Crystal & Symmetry & Case & Theory & Result \\
\hline
ordered Hf$_{0.5}$Zr$_{0.5}$SnSe$_{4}$ & #5 & biaxially strained by -2% in the (010) plane & GGA-PBE & conduction-band effective mass 0.59 m_e \\
ordered InTe$_{0.5}$Se$_{0.25}$S$_{0.25}$ & #156 & - & PBE+D3 & formation energy per atom -0.5 eV/atom \\